Crystal; Symmetry; Theory; Effective mass of electrons [m_e]
Mg₃₀NbO₃₂V; #123; r2SCAN+U; 0.37